Simulation summary

Calculations on vacancy-compensated Tb-doped Hf0.5Zr0.5O2 in the antipolar Pbca structure, 18.8% Tb on cation sites, 4.69% V_O on O sites (stress-free, one quasi-random Hf13Zr13Tb6O61 cell) with PBEsol (remark: not checked against measurements; the antipolar phase is strongly distorted; a more distorted form of the stress-free antipolar phase is lower) yield a short lattice constant of the pseudocubic cell of 5.109 Å, a length of the middle pseudocubic axis of 5.134 Å and a length of the longest pseudocubic cell edge of 5.220 Å.
Calculations on vacancy-compensated Ca-doped Hf0.75Zr0.25O2 in the antipolar Pbca structure, 6.25% Ca on cation sites, 3.12% V_O on O sites (stress-free, one quasi-random Hf23Zr7Ca2O62 cell) with r²SCAN (remark: not checked against measurements) yield a short lattice constant of the pseudocubic cell of 5.017 Å, a length of the middle pseudocubic axis of 5.109 Å and a length of the longest pseudocubic cell edge of 5.257 Å.
Calculations on (Ca, Ta):HfO2, antipolar orthorhombic Pbca, Ca/(all cations) = 6.25%, Ta/(all cations) = 12.5% (stress-free, one quasi-random Hf26Ta4Ca2O64 cell) with r²SCAN+rVV10 (remark: not checked against measurements) yield a short lattice constant of the pseudocubic cell of 4.990 Å, a length of the middle pseudocubic axis of 5.053 Å and a length of the longest pseudocubic cell edge of 5.221 Å.
With r²SCAN+rVV10, we obtain for tetragonal P42/nmc Hf0.5Zr0.5O2 with Y substituting 12.5% of the cation sites and F substituting 6.25% of the anion sites (stress-free, one quasi-random Hf14Zr14Y4O60F4 cell) (remark: not checked against measurements) a short lattice constant of the pseudocubic cell of 5.105 Å, a length of the middle pseudocubic axis of 5.108 Å and a length of the longest pseudocubic cell edge of 5.222 Å.
With r²SCAN+rVV10, we obtain for polar orthorhombic (Pca21) Hf0.5Zr0.5O2 with Er on 6.25% of the cation sites and compensating vacancies on 1.56% of the O sites (clamped to the polar phase's (111) plane at 0% biaxial strain, in its own lowest orientation, one quasi-random Hf15Zr15Er2O63 cell) (remark: not checked against measurements) a short lattice constant of the pseudocubic cell of 5.057 Å, a length of the middle pseudocubic axis of 5.096 Å and a length of the longest pseudocubic cell edge of 5.255 Å.
Calculations on polar orthorhombic (Pca21) HfO2 with Sc on 6.25% of the cation sites and compensating vacancies on 1.56% of the O sites (clamped to the polar phase's (111) plane at 0% biaxial strain, in its own lowest orientation, one quasi-random Hf30Sc2O63 cell) with PBEsol (remark: not checked against measurements) yield a short lattice constant of the pseudocubic cell of 5.023 Å, a length of the middle pseudocubic axis of 5.052 Å and a length of the longest pseudocubic cell edge of 5.219 Å.
Calculations on antipolar orthorhombic (Pbca) ZrO2 with Al on 12.5% of the cation sites and compensating vacancies on 3.12% of the O sites, with the dopants filling adjacent cation planes in turn, normal to the polar phase's c axis (stress-free, Zr28Al4O62 cell) with LDA (remark: not checked against measurements) yield a short lattice constant of the pseudocubic cell of 4.955 Å, a length of the middle pseudocubic axis of 4.983 Å and a length of the longest pseudocubic cell edge of 5.157 Å.
With r²SCAN+rVV10, we obtain for vacancy-compensated Ga-doped ZrO2 in the antipolar Pbca structure, 6.25% Ga on cation sites, 1.56% V_O on O sites (clamped to the polar phase's (001) plane at +2% biaxial strain, in its own lowest orientation, one quasi-random Zr30Ga2O63 cell) (remark: not checked against measurements) a short lattice constant of the pseudocubic cell of 4.942 Å, a length of the middle pseudocubic axis of 5.152 Å and a length of the longest pseudocubic cell edge of 5.366 Å.
With HSE06, we obtain for (Ge, Ce) co-doped monoclinic ZrO2 (P21/c) with 3.12% Ge and 3.12% Ce on the cation sites (stress-free, one quasi-random Zr30GeCeO64 cell) (remark: not checked against measurements) a short lattice constant of the pseudocubic cell of 5.154 Å, a length of the middle pseudocubic axis of 5.176 Å and a length of the longest pseudocubic cell edge of 5.356 Å.
With LDA, we obtain for antipolar orthorhombic Pbca HfO2 with an uncompensated oxygen-vacancy concentration of 3.12% of O sites (clamped to the polar phase's (111) plane at +2% biaxial strain, in its own lowest orientation, Hf32O62 cell) (remark: not checked against measurements) a short lattice constant of the pseudocubic cell of 5.003 Å, a length of the middle pseudocubic axis of 5.017 Å and a length of the longest pseudocubic cell edge of 5.221 Å.
Calculations on (Y, V) co-doped monoclinic HfO2 (P21/c) with 6.25% Y and 6.25% V on the cation sites (stress-free, one quasi-random Hf28Y2V2O64 cell) with LDA (remark: not checked against measurements) yield a short lattice constant of the pseudocubic cell of 5.040 Å, a length of the middle pseudocubic axis of 5.135 Å and a length of the longest pseudocubic cell edge of 5.227 Å.
Calculations on Mg-doped monoclinic Hf0.5Zr0.5O2 (P21/c) with 3.12% of cation sites doped, charge-compensating O vacancies on 1.56% of O sites and uncompensated O vacancies on a further 1.56% (stress-free, one quasi-random Zr16Hf15MgO62 cell) with LDA (remark: not checked against measurements) yield a short lattice constant of the pseudocubic cell of 5.069 Å, a length of the middle pseudocubic axis of 5.149 Å and a length of the longest pseudocubic cell edge of 5.224 Å.